DFT results

We ran DFT (PBEsol) on LuBiO2S (space group P3m1) (remark: without LO-TO splitting) and found that its top zone-centre optical mode is 452 cm⁻¹.
When HgIn$_{4}$P$_{4}$Se (space group R3m) is calculated with DFT (PBEsol) (remark: without LO-TO splitting), the top zone-centre optical mode is 323 cm⁻¹.
We ran r2SCAN meta-GGA on LaEuPo$_{2}$ (space group P4/mmm) (sheared by +2.25% between the [001] and [100] axes) (remark: without LO-TO splitting) and found that its top zone-centre optical mode is 123 cm⁻¹.
We ran r2SCAN meta-GGA on Zr2NbCo2 (space group Immm) (+3.6% biaxial strain in the (001) plane, other dimensions held) (remark: without LO-TO splitting) and found that its top zone-centre optical mode is 208 cm⁻¹.